Calculated properties

Formula & Symmetry & Theory & Cohesive energy (E_coh) [eV per atom] & N(E_F) [per eV per atom] \\
\hline
monoclinic ZrHf5ON4 & No. 8 & r²SCAN & 7.25 & 0.343 \\